Within WC, Ag4AuSn (space group C2/m) is found to have a formation energy per atom of -0.05 eV per atom. The V<sub>Ni</sub><sup>0</sup> defect in Zr<sub>2</sub>Ni<sub>2</sub>Sn (space group P4<sub>2</sub>/mnm, No. 136) (40-site supercell) was studied in r2SCAN+rVV10, where its density of states within about 0.4 eV of the Fermi energy equals 0.528 states/eV per atom. Hf<sub>5</sub>ZrZn<sub>2</sub>O<sub>2</sub> (space group Amm2, No. 38) was studied in r²SCAN, where its mean interatomic distance between hafnium and its 2 nearest neighbouring atoms equals 2.260 angstrom. Within r²SCAN, the Nb<sub>Hf</sub> defect in Hf<sub>2</sub>Cr<sub>3</sub>Si (space group P6<sub>3</sub>/mmc, No. 194) (1-in-12 replacement) is found to have a ΔE<sub>sub</sub> of -0.07 eV. pyrite sodium superoxide was studied in r²SCAN, where its computed band gap equals 0.00 eV. The V<sub>Y</sub><sup>0</sup> defect in YCu<sub>4</sub>P<sub>2</sub> (space group P4<sub>2</sub>/mnm, No. 136) (28-site supercell) was studied in N12, where its density of states within about 0.4 eV of the Fermi energy equals 0.225 states/eV per atom. Pt<sub>5</sub>Ag (space group P4/mmm, No. 123) was studied in r²SCAN, where its volume equals 15.6 Å3/atom. PtCuAl (space group F-43m, No. 216) was studied in PET-OMat-S (machine-learned potential), where its polycrystalline P-wave velocity equals 3.923 km/s, its polycrystalline transverse sound velocity equals 1.061 km/s and its θ<sub>D</sub>^el equals 140.8 K.